With r2SCAN, we obtain for C replacing Si at the NiSi$_{2}$(111)/TiN(111) coincidence interface (Si-terminated NiSi$_{2}$, N-terminated TiN) (minimum-energy site, areal solute density 1/0.88 nm⁻², commensurate 7:12 surface cells, θ = 10.9°, ε(TiN) = -2.8%, -2.8%) (remark: an idealized interface, with no sites tried inside the TiN) a distance from the C solute to the nearest Si atom of 1.89 Å, a distance from the C solute to the nearest Ni atom of 1.91 Å, a Bader charge of the C solute of -2.23 e and a Voronoi atomic volume of segregated C of 10.3 Å3.